Computed values

r2SCAN+rVV10 gives the band of the Hf-O stretch of OH bonded to Hf (mixed with the bend of OH bonded to Hf; the 2nd highest in wavenumber of 3 such; one mode per cell) at the reacting site before the step Hf-O-H* + TiCl4 → Hf-O-TiCl3* + HCl (earlier: HfCl4 binds at O-H and loses Cl as HCl, then H2O replaces the grafted group's Cl with OH, releasing HCl (three times)) on SiO2(101) (α-cristobalite, 4.9 single silanols/nm²) (slab model with a cell area of 1.6 nm²) (remark: less sure, as it couples to atoms that were held) a band composition (share of the assigned motion) of 51 %.
r2SCAN+rVV10 gives the band of the skeletal bend at C bonded to two C, Mo and N (mixed with the skeletal bend at CH bonded to two C and two Mo; the 2nd highest in wavenumber of 3 such; one mode per cell) at the reacting site after the step aniline → NHPh* + H* (aniline dissociates at a bond to H) on clean (110) surface of molybdenum (slab model with a cell area of 1.1 nm²) (remark: the product may have lower forms) a band composition (share of the assigned motion) of 23 %.
r2SCAN+rVV10 gives the band of the bend of CH bonded to two C and Ru (mixed with the C-C stretch of CH bonded to two C and Ru; bend of CH bonded to two C and two Ru; the 3rd highest in wavenumber of 6 such; 2 modes per cell) at the reacting site before the step C5H5* → C5H4* + H* (earlier: Cp is adsorbed alone) on clean (0001) surface of ruthenium (slab model with a cell area of 1.0 nm²) a band composition (share of the assigned motion) of 59 %.